DFT results

| Formula | Space group | System | Method | Remark | Result |
|---|---|---|---|---|---|
| wurtzite GaN with Li on 16.7% of the cation sites and Nb on 16.7% of the cation sites | - | stress-free, one quasi-random Ga32Li8Nb8N48 cell | DFT-LDA | the same calculation in HSE06 missed its lab check | computed band gap (counting any defect levels) 0.21 eV |
| amorphous In-Ga-Zn oxide (In:Ga:Zn = 3:2:1) | - | In atom (bonded to 6 O at 2.12 to 2.28 Å), defect-free, quenched sample 2 | LAK on r2SCAN geometries | such values missed their lab check, which had only other elements; a learned potential made the glass; the sign means little, as η is near 1 | quadrupole coupling C_Q of ¹¹⁵In 138 MHz |
| asymmetric Σ3 (331)/(5 5 11) tilt boundary about [1-10] in face-centred cubic rhodium | - | - | GGA-PBEsol | the same calculation in r2SCAN missed its lab check | grain boundary energy 0.728 J/m² |
| O at the Ir/α-Al2O3 coincidence phase boundary, (111) plane of Ir against the Al-terminated (0001) plane of α-Al2O3 | - | most stable interstitial site, one solute atom per 0.77 nm², matched at 3:1 surface cells, rotated by 30°, Al2O3 strained by -1.1% and -1.1% | r²SCAN | not checked against measurements; an idealized interface, with no sites tried inside the Al2O3; the cell's two interfaces act on each other across the thin layer | segregation energy from a substitutional site in bulk Ir (negative if bound) -1.75 eV |
| zinc-blende Si0.5Ge0.5 | - | zinc at an interstitial site, chemically ordered alloy, total spin moment of 1 μ_B in the +1 charge state and 0 μ_B in the 0 charge state | HSE | such energies were too low in their lab check | vertical emission energy if radiative (electron capture at charge +1) 0.53 eV; vertical photoionization energy (electron release from charge 0) 0.56 eV; vertical emission energy if radiative (hole capture at charge 0) 0.53 eV; vertical photoionization energy (hole release from charge +1) 0.56 eV |
| aqueous [Ru(C3H2O4)(OH)(H2O)3] | - | octahedral, doublet, ligand bound by 2 carboxyl O; ligand, in any protonation state: malonate | B3LYP-D4/C-PCM with no outer waters | - | highest harmonic wavenumber 3807 cm-1 |
| isolated AlN(10-10) slab of 5 cation planes built from the P6_3mc wurtzite phase | - | unpassivated | r2SCAN+rVV10 | not checked against measurements; the k-mesh can miss a band edge | ionisation energy (mean of both faces) 6.05 eV; electron affinity (mean of both faces) 2.47 eV; computed band gap (counting any surface states) 3.58 eV |
| amorphous mixed oxide of indium, gallium and zinc in the atomic proportions 5:1:6 | - | Zn atom (bonded to 4 O; 3.61 Å from the defect) at interstitial H (charge +1; as a hydroxyl; nearest metals Zn at 2.6 Å, Ga at 2.7 Å, Zn at 2.8 Å, Zn at 2.8 Å and In at 2.9 Å) | r²SCAN | such values missed their lab check; a learned potential made the glass | quadrupole coupling C_Q of ⁶⁷Zn -16.8 MHz; field-gradient asymmetry η 0.83 |
| gas-phase dissociation AlMe2(AsH3) → AlMe2 + AsH3 | - | - | ωB97M-V//ωB97X-D3(BJ) | not checked against measurements | bond dissociation energy at 0 K 0.23 eV |
| diamond cubic silicon | Fd-3m | pair made of substitutional gallium and substitutional aluminum, charge -1, spin 1/2, about C3v symmetry, nucleus: Si with 4 Si at 2.35 to 2.36 Å, 3.71 Å from the atom with the most spin, mean of 3 alike | DD-PBE0 on HSE06 geometries | the isotropic part lacks core polarization | isotropic ²⁹Si hyperfine coupling a -18.9 MHz; axial ²⁹Si hyperfine coupling b (A∥ = a + 2b) -4.07 MHz |
| cubic Ru9Zn7Sb8 | Fm-3m | cell and coordinates from the r²SCAN meta-GGA | r2SCAN+SOC | - | mean Fermi velocity 3.13 ×10⁵ m/s |
| isolated Be⁰–Sr⁰ atom pair | - | lowest state found, head-on (180° c.m. scattering), c.m. energies | scalar-relativistic LDA | not checked against measurements | distance of closest approach (at 1000 eV) 0.3432 Å; distance of closest approach (at 3000 eV) 0.2008 Å |
| amorphous mixed oxide of indium, gallium and zinc in the atomic proportions 2:1:2 | - | O atom (of a hydroxyl; neighbours Zn at 2.09 Å (which has 4 O), In at 2.19 Å (6 O), In at 2.20 Å (6 O); H at 0.998 Å; 1.0 Å from the defect) at interstitial H (charge +1; as a hydroxyl; nearest metals In at 2.6 Å, Zn at 2.7 Å, In at 2.7 Å, In at 2.7 Å and In at 2.8 Å) | HSE06 on r2SCAN geometries | such values missed their lab check; a learned potential made the glass; the sign means little, as η is near 1 | quadrupole coupling C_Q of ¹⁷O -4.51 MHz; field-gradient asymmetry η 0.91 |
| free-standing α-Al2O3(11-20) slab (corundum, R-3c) with 6 cation layers | - | orientation given for a 4.8 × 4.8 × 13.0 Å bulk cell, excess oxygen bound as peroxide, 1 O per 36 Å² cell on each surface | r2SCAN+rVV10 | not checked against measurements | mean bond length of peroxide O bound to 2 cations (at the surface) 1.86 Å; mean Bader charge of peroxide O bound to 2 cations (at the surface) -0.96 e |
| tetragonal TiAl (titanium aluminide) | P4/mmm | (111) superlattice intrinsic stacking fault, displacement vector 1/6[11-2] | RPBE on r2SCAN geometries | the same calculation in r2SCAN missed its lab check | fault energy 171 mJ/m² |
| lone Ru adatom on the Si-alloyed W(110) surface, with Si in 25% of top-layer sites | - | - | transition-state theory on PBEsol with r2SCAN+rVV10's prefactor | not checked against measurements; the added element's arrangement is assumed | rate per path of hopping in the easiest direction (25 °C) 2.5e-07 s⁻¹; rate per path of hopping in the easiest direction (100 °C) 0.0017 s⁻¹; rate per path of hopping in the easiest direction (250 °C) 41 s⁻¹; rate per path of hopping in the easiest direction (400 °C) 11000 s⁻¹ |
| gas-phase ligand exchange Ru(EtCp)2 + AlCl3 → Ru(EtCp)Cl + Al(EtCp)Cl2 | - | - | r2SCAN-D4//ωB97X-D3(BJ) | not checked against measurements | transition-state enthalpy at 298 K (relative to the separated reactants, singlet path, step 1 of 2) 32.9 kJ/mol |
| clean Ru(0001) vs. a-Si3N4 bearing 4.3 NH2/nm² and 4.3 NH/nm² | - | initial uptake of tricarbonyl(2,3-dimethylbutadiene)ruthenium after the inhibitor acetylacetone (enol) (100 Pa; a full layer wherever it stays), precursor supplied at 10 Pa | transition-state theory on optB88-vdW//r2SCAN+rVV10 (no better than guessing on published processes) | r2SCAN+rVV10 missed its lab check on sticking probabilities; first steps on ideal surfaces, not a film's selectivity; one patch of a glass that a learned potential made; the slab has a lower form; this approach missed its lab check on selectivity; uptake on Ru(0001) may be too high | log10 of the uptake rate on Ru(0001) over that on Si3N4 (150 °C) -2.8; log10 of the uptake rate on Ru(0001) over that on Si3N4 (250 °C) -2.7; log10 of the uptake rate on Ru(0001) over that on Si3N4 (350 °C) -2.6 |
| CH3NC(CH3)NC(a) → CH3CNCH3(a) + CN(a) on the copper (111) surface | - | - | optB88-vdW//rev-vdW-DF2 | not checked against measurements | reaction energy (each species adsorbed separately) 0.26 eV |
| unimolecular decomposition of SOBr2(g) to SBr2(g) and O(g) | - | - | CCSD(T)//ωB97X-D3(BJ) | not checked against measurements | bond dissociation energy at 0 K 4.13 eV |
| the gas-phase protolysis GeH4 + CH3OH → GeH3OCH3 + H2 | - | - | r2SCAN-D4//ωB97X-D3(BJ) | the same calculation in ωB97M-V missed its lab check on activation energies | activation enthalpy at 298 K (from separated reactants, singlet path) 158.0 kJ/mol |
| dried amorphous SiO2 surface exposing strained Si sites (free OH density 1.4 nm⁻²) | - | Si2H6 adsorbed, surface cell area 1.45 nm², p = 10 Pa | transition-state theory on ωB97M-V//r2SCAN+rVV10 | not checked against measurements; a lower, reacted state exists; one patch of a glass that a learned potential made; the slab has a lower form | log10 of the equilibrium fractional coverage by the intact molecule, ignoring reactions (250 °C) -6.7 |
| Pca2₁ Hf0.5Zr0.5O2 with 6.25% La on cation sites, compensated by vacancies on 1.56% of O sites | - | (001)-oriented film at -2% epitaxial strain, biaxial, one Hf15Zr15La2O63 special quasirandom structure, uniform switching through the t-phase | GGA-PBEsol | not checked against measurements; the tetragonal structure is distorted | switching barrier 54.0 meV per formula unit; energy of the reversed state relative to the start, with the dopants left in place 41.8 meV per formula unit; spontaneous polarization (half the charge switched along c) 51.5 μC/cm² |
| amorphous mixed oxide of indium, gallium and zinc in the atomic proportions 1:4:1 | - | O atom (bonded to 1 In and 2 Ga; 2.63 Å from the defect) at an O vacancy holding one H (charge -1; as H on metal; the missing O was bonded to 1 In and 2 Ga; nearest metals Ga at 1.7 Å, In at 1.8 Å, Ga at 2.3 Å, Ga at 3.2 Å and Ga at 3.3 Å) | r²SCAN | such values missed their lab check; a learned potential made the glass; metals trap two of the electrons, and in HSE06 such forms are almost never as stable as charge +1 | quadrupole coupling C_Q of ¹⁷O 4.43 MHz; field-gradient asymmetry η 0.81 |